First-principles data

MgCdSn2O6 (R3) (-2% biaxial strain in the (0001) plane) was studied in PBE, where its calculated bandgap energy equals 1.8 eV.
YSc$_2$GaN$_4$ (R3m) (R3m order with 30% unlike pairs) was studied in SevenNet-l3i5 (machine-learned potential), where its V/N equals 12 Å³ per atom.